Simulation summary

r2SCAN+D3(BJ) predicts that orthorhombic AlPSe$_{4}$ (space group I222) has a hole conductivity effective mass (directional harmonic mean) of 1.343 mₑ.